DFT (r2SCAN) gives half-Heusler ZrRuTe a mean electron effective mass of 0.43 m_e.
SCAN+rVV10 predicts that Ga1 Li2 Te4 Tl1 (space group No. 82) (remark: doubtful) has a mean electron effective mass of 0.45 m_e.
rMGGAC gives Br2 Ca1 Cl1 Sb1 Sr2 (space group No. 123) (remark: doubtful: the run may have ended in a false, metastable or unconverged electronic or spin state) a mean electron effective mass of 0.44 m_e.
DFT (r2SCAN) predicts that Mg3Hg3Se2S4 (space group Cm) has a mean electron effective mass of 0.16 m_e.